{"compound": "InGaZnO4 (amorphous, low density, 5.24 g/cm³)", "system": "Zn atom (bonded to 3 O at 1.89 Å), pristine structure from quench run 4", "method": "r2SCAN", "remark": "such values missed their lab check; a learned potential made the glass", "quadrupole coupling C_Q of ⁶⁷Zn [MHz]": 55.9, "field-gradient asymmetry η": 0.06}
{"compound": "amorphous In-Ga-Zn-O (In:Ga:Zn = 2:1:1)", "system": "Zn atom (bonded to 4 O; to 5 O without the defect; 3.09 Å from the defect) at an O vacancy (charge +2; the missing O was bonded to 1 In, 2 Ga and 1 Zn; nearest metals Ga at 2.1 Å, Ga at 2.2 Å, In at 2.7 Å, Ga at 3.0 Å and Zn at 3.1 Å)", "method": "HSE06 on r2SCAN geometries", "remark": "such values missed their lab check; a learned potential made the glass; includes a lasting rearrangement of the glass", "quadrupole coupling C_Q of ⁶⁷Zn [MHz]": 27.4}
{"compound": "amorphous indium zinc oxide with an atomic In:Zn ratio of 1:2", "system": "Zn atom (neighbours O at 1.89, 1.96 and 1.99 Å; H at 1.76 Å; nearest metal Zn at 2.86 Å; 1.76 Å from the defect) at an O vacancy holding one H (charge +1; as H on metal; the missing O was bonded to 1 In and 2 Zn; nearest metals Zn at 1.9 Å, In at 2.0 Å, Zn at 2.0 Å, In at 3.2 Å and Zn at 3.3 Å)", "method": "LAK on r2SCAN geometries", "remark": "such values missed their lab check; a learned potential made the glass", "quadrupole coupling C_Q of ⁶⁷Zn [MHz]": 17.7, "field-gradient asymmetry η": 0.41}
{"compound": "amorphous In-Ga-Zn oxide (In:Ga:Zn = 1:1:2)", "system": "Zn atom (bonded to 4 O at 1.93 to 2.09 Å), defect-free, quenched sample 2", "method": "LAK on r2SCAN geometries", "remark": "such values missed their lab check; a learned potential made the glass; the sign means little, as η is near 1", "quadrupole coupling C_Q of ⁶⁷Zn [MHz]": -15.8}